First-principles data

Task: estimate the r2SCAN+rVV10 result for Y₃AlC₃ (Pmma).
Answer: minimum C–C interatomic distance 1.32 Å, Al–C nearest-neighbor distance 2.01 Å and Y–C nearest-neighbor distance 2.35 Å

Task: estimate the r2SCAN+rVV10 result for LaTe₃ (Cmcm).
Answer: minimum Te–Te interatomic distance 3.12 Å and La–Te nearest-neighbor distance 3.25 Å